Calculated properties

1. Fe6InSi in R-3m, on the lattice of Fe6AlSi: DFT (PBEsol) N(E) within ~0.2 eV of EF 0.943 states/eV per atom, spin polarisation of the electronic states near the Fermi level 2.18 %, maximum local spin moment 2.340 μB
2. IrNbO6Pb2 in P4/mmm, P4/mmm order with 33% unlike pairs: DFT (r2SCAN) N(E) within ~0.4 eV of EF 0.198 states/eV per atom, ΔE relative to the Fm-3m configuration 57.22 meV/atom
3. C12H16Cl4N2O6Pt in P-1: HSE06+D3(BJ) (remark: without LO-TO splitting) highest-frequency Γ mode without LO–TO splitting 3712 cm-1
4. CS2 (carbon disulphide) in Cmce, at 3 GPa: r²SCAN+D3(BJ) unit cell dimension a 5.686 Å, unit-cell parameter b 5.073 Å, D_calc 2.038 g/cc, average distance from each atom to its closest neighbor 1.549 Å, mean first-shell distance at the S site 1.549 Å; vs observed: CS2 (phase not stated) at ambient pressure: density 1.5539 g/cm³ (157.5 K)
5. HfS4Se2Ti2 in Cm, at 2 GPa: DFT (LDA) calculated energy gap 0.00 eV
6. BGaK2Se4 in Ama2: PET-MAD-S 1.6 (machine-learned potential) (remark: without LO-TO splitting) highest-frequency Γ mode without LO–TO splitting 810 cm-1
7. Fe4TaV in F-43m: LDA (VWN) (remark: doubtful) N(E) within ~0.2 eV of EF 1.619 states/eV per atom, spin polarisation of the electronic states near the Fermi level -13.68 %, maximum local spin moment 1.393 μB
8. Bi2FeNb6 in P-62m: DFT (PBEsol) calculated energy gap 0.00 eV
9. GaPuRh in P-62m: DFT (PBEsol) (remark: not the ground state) average volume per atom 18.2 Å³ per atom
10. Ba4Pt in Pm-3m: MACE-MPA-0 (machine-learned potential) shear modulus (VRH average) 9.07 GPa, VRH Young's modulus 23.33 GPa, elastic modulus C11 35.04 GPa, elastic modulus C12 9.75 GPa, elastic modulus C44 7.24 GPa, Hill-averaged Poisson ratio 0.286
11. Cu4In2Sn in R-3m, at 12 GPa: DFT (r2SCAN) (remark: doubtful: two programs disagree under PBEsol) cell length c 41.61 Å
12. FeIrSe3 in Cmc21, on the lattice of FeCoSe3: DFT (r2SCAN) N(E) within ~0.2 eV of EF 0.318 states/eV per atom
13. Mo3N4W in C2/m: DFT (r2SCAN) N(E) within ~0.2 eV of EF 0.412 states/eV per atom
14. Ba2CuIrO6 in I4/m, +3% biaxial strain in the (100) plane: DFT (PBEsol) average volume per atom 13.6 Å³ per atom
15. AlCsTe2 in Immm: DFT (PBEsol) formation energy from the elements -0.78 eV atom⁻¹
16. AlLa2LuO6 in Pm, +2% uniaxial strain along [001], other dimensions held: DFT (r2SCAN) (remark: doubtful) mh* (harmonic average over directions) 3.125 m_0
17. Cd6Te7Zn in R3m: MACE-MPA-0 (machine-learned potential) (remark: without LO-TO splitting) highest-frequency Γ mode without LO–TO splitting 165 cm-1
18. CoGa5Y in P4/mmm: hybrid DFT (HSE06) formation energy from the elements -0.43 eV atom⁻¹
19. Ti5Ta in P-62m: DFT (r2SCAN) formation energy from the elements 0.06 eV atom⁻¹
20. F6FeGaIn in C2: PET-OMat-S (machine-learned potential) (remark: without LO-TO splitting) highest-frequency Γ mode without LO–TO splitting 468 cm-1
21. Se6Sn5 in R-3m: vdW-DF-cx formation energy from the elements -0.49 eV atom⁻¹
22. Al2Ga2NP3 in Cm: DFT (PBEsol) formation energy from the elements -0.51 eV atom⁻¹
23. BePb3S4 in R-3m: DFT (PBEsol) N(E) within ~0.2 eV of EF 0.059 states/eV per atom
24. CoIr2RuSi2 in P3m1: DFT (PBEsol) N(E) within ~0.4 eV of EF 0.743 states/eV per atom
25. FeNi4Rh in Amm2, +2% biaxial strain in the (001) plane: DFT (PBEsol) (remark: doubtful) strain energy per atom 10.08 meV/atom
26. L12 AgPt3, +1% uniaxial strain along [110]: WC ⟨vF⟩ 4.161 10⁵ m/s
27. Hf3Se4Te2 in C2/m, at 0.5 GPa: HSE06+D3(BJ) calculated min. direct gap 0.771 eV
28. Al3Ga3Ir2Rh4 in Pmmm, +2.4% uniaxial strain along [100], other dimensions held: HSE12 strain energy per atom 8.799 meV/atom, uniaxial stress (tension positive) 8.143 GPa
29. YbZnSbF in P4/nmm: SevenNet-0 (machine-learned potential) (remark: doubtful: it relaxed to a cell whose proportions differ from the given one's by over 8%; without LO-TO splitting) highest-frequency Γ mode without LO–TO splitting 287 cm-1
30. Cd5Hg3Se6Te2 in R3m, +1.5% uniaxial strain along [1-100]: MACE-MPA-0 (machine-learned potential) strain energy per atom 0.849 meV/atom, uniaxial stress (tension positive) 0.571 GPa
31. VMoF6 in P4/mmm, P4/mmm order with 67% unlike pairs: DFT (r2SCAN) N(E) within ~0.4 eV of EF 0.430 states/eV per atom, spin polarisation of the electronic states near the Fermi level 100 %, maximum local spin moment 2.341 μB
32. MoWPt4 in C2/m, +0.8% biaxial strain in the (100) plane: PET-MAD-S 1.6 (machine-learned potential) average volume per atom 15.3 Å³ per atom